Computed values

transition-state theory on rev-vdW-DF2//r2SCAN+rVV10 run on a-HfO₂ slab with 6.7 surface OH per nm², reaction O-H* + MoOF4 → O-MoOF3* + HF, 1.19 nm² cell, gas at 10 Pa (remark: this method missed its lab check on sticking probabilities; includes a rearrangement of the surface; one patch of a glass that a learned potential made; the adsorbed molecule has a nearly broken bond; the products lie above the transition state; the saddle covers only part of the step) finished: log10(r_net / s⁻¹) per site at 150 °C, competing reactions neglected = -0.3, log10(r_net / s⁻¹) per site at 250 °C, competing reactions neglected = 3.0, log10(r_net / s⁻¹) per site at 350 °C, competing reactions neglected = 4.2, log10(r_net / s⁻¹) per site at 450 °C, competing reactions neglected = 4.2
RPBE ΔSCF on r2SCAN+rVV10 geometries run on clean (111) surface of aluminum, C atom (bonded to 2 C and O) of intact adsorbed acetylacetone (enol), coverage 0.91 per nm² (remark: its lab check passed, but had no case like this) finished: C 1s XPS peak position on a Fermi-referenced binding-energy scale calibrated with one measured line = 285.60 eV
HSE06 on r2SCAN geometries run on a-InGaZnO₄ (cooling rate 3 K/ps), Ga atom (neighbours O at 1.82, 1.85 and 1.94 Å; nearest metal Zn at 2.84 Å; 1.83 Å from the defect) with the most spin in its sphere at an O vacancy holding one H (charge 0; as H on metal; the missing O was bonded to 1 In, 1 Ga and 2 Zn; nearest metals Ga at 1.8 Å, Zn at 2.1 Å, In at 2.4 Å, Zn at 2.5 Å and Ga at 3.5 Å) (remark: not checked against measurements; a learned potential made the glass; it may ionize in a larger cell; this method's Ga and In couplings were 30 to 70% too small in two measured radicals; the isotropic part lacks core polarization; this form is never the stable one in HSE06) finished: ⁶⁹Ga isotropic HFC constant = 1612 MHz, principal value of A(⁶⁹Ga) with the smallest magnitude = 1545 MHz, ⁶⁹Ga HFC tensor principal value of intermediate magnitude = 1547 MHz, largest-magnitude principal value of the ⁶⁹Ga hyperfine tensor = 1744 MHz
r2SCAN + T-matrix and Boltzmann transport run on AlSb, vacancy on the Sb sublattice, charge +3, no free-carrier scattering, 1e20 defects/cm³ (remark: this method missed its lab check on dopants that give free carriers; the defect's scattering is probably a little low; a lower structure may have been missed; this charge state may not be the stable one) finished: κ_L at 200 K = 16.3 W/mK, κ_L at 400 K = 11.0 W/mK, κ_L at 600 K = 8.67 W/mK